First-principles data

Formula & Symmetry & Method & Formation energy from the elements [eV atom⁻¹] \\
\hline
Gd$_{5}$Ru$_{3}$Zn$_{2}$ & I2$_{1}$3, cubic & PBE+U & -0.30 \\